Simulation summary

[PBEsol+D3] orthorhombic lanthanum lutetium oxide, at a pressure of 4 GPa: enthalpy with the R-3c phase taken as zero = -52.13 meV atom⁻¹
[DFT (PBE)] scandium oxide (R-3), at a pressure of 4 GPa (remark: doubtful: it includes the strain energy of another functional's geometry): enthalpy with the R-3c phase taken as zero = 61.79 meV atom⁻¹
[DFT (PBEsol)] LiNbS3 (Cc), at a pressure of 16 GPa: enthalpy with the R-3c phase taken as zero = -127.5 meV atom⁻¹